{"formula": "BAlN2", "sg": "P-4m2, No. 115", "case": "Si(Al) center, -1% biaxial strain in the (001) plane (indexed on the ordered cell), 1 in 8", "xc": "MACE-MPA-0 (machine-learned potential)", "substitution energy [eV]": 0.40}
{"formula": "Mo2SeTe3", "sg": "P3m1", "case": "Bi substituting for Te (site 6 of 6), 1 in 18", "xc": "PET-OMat-S (machine-learned potential)", "remark": "doubtful: it includes the strain energy of another functional's geometry", "substitution energy [eV]": 1.10}
{"formula": "YTaO4", "sg": "P21", "case": "N substituting for O (site 2 of 4), 1 in 16", "xc": "MACE-MPA-0+D3(BJ) (machine-learned potential)", "substitution energy [eV]": 4.34}
{"formula": "HfSiC2", "sg": "Cm", "case": "Ga substituting for Si (site 1 of 4), 1 in 12", "xc": "PBE", "remark": "doubtful: it includes the strain energy of another functional's geometry", "substitution energy [eV]": 1.43}
{"formula": "tetragonal LaC2", "sg": "I4/mmm, No. 139", "case": "B(C) center, 1-in-16 replacement", "xc": "PBEsol", "substitution energy [eV]": 0.85}
{"formula": "Ga4Al3As7", "sg": "Cm", "case": "Si substituting for Al (site 2 of 3), 1 in 6", "xc": "PBEsol", "remark": "doubtful: it includes the strain energy of another functional's geometry", "substitution energy [eV]": 1.62}
{"formula": "Se", "sg": "P3_121, No. 152", "case": "Br(Se) center, 1-in-27 replacement", "xc": "LDA", "remark": "doubtful: it includes the strain energy of another functional's geometry", "substitution energy [eV]": 0.26}
{"formula": "BiSbSeTe2", "case": "Ti(Bi) center in a sheet, 1-in-4 replacement", "xc": "PBE", "remark": "doubtful", "substitution energy [eV]": -1.03}
{"formula": "Ti8C5", "sg": "R-3m, No. 166", "case": "B(C) center (site 2 of 3), 1-in-10 replacement", "xc": "PBEsol", "remark": "doubtful: it includes the strain energy of another functional's geometry", "substitution energy [eV]": 1.25}
{"formula": "SiCO4", "sg": "P21", "case": "Al substituting for C, 1 in 4", "xc": "PET-OMat-S+D3(BJ) (machine-learned potential)", "substitution energy [eV]": -4.56}
{"formula": "AlGaIn2Sb4", "sg": "Pmm2, No. 25", "case": "Si(Ga) center, 1-in-4 replacement", "xc": "PET-OMat-S+D3(BJ) (machine-learned potential)", "substitution energy [eV]": 1.01}
{"formula": "Mo3GeSi5", "sg": "Fmm2, No. 42", "case": "Al(Si) center (next to 3 Ge, 5 Mo and 2 Si), 1-in-15 replacement", "xc": "PET-OMAD-S (machine-learned potential)", "substitution energy [eV]": 0.17}